Computed values

r2SCAN run on Hg2VO3(AsO4) (Cm) finished: electron effective mass = 0.95 electron masses
r2SCAN run on F6 Mg1 Rb1 Sc1 (Imma) finished: electrons per atom (filled shells, Rb 4p) = 6.0, band centre from the valence band top (filled shells, Rb 4p) = -7.54 eV, electrons per atom (filled shells, Sc 3d) = 1.0, band centre from the valence band top (filled shells, Sc 3d) = -2.52 eV, electrons per atom (filled shells, F 2p) = 5.7, band centre from the valence band top (filled shells, F 2p) = -1.59 eV
r2SCAN run on Ca2 Ge1 Rh4 Sb3 (P-4m2) finished: permittivity at 633 nm (ε1) = -5.9, permittivity at 633 nm (ε2) = 11
r2SCAN run on Cr1 K3 Mn1 O8 (R3m) finished: shear modulus = 16.0 GPa, Young's modulus = 40.9 GPa, Poisson ratio = 0.28, density = 2.89 g/cm³, hydrostatic bulk modulus = 30.7 GPa, universal anisotropy index = 0.16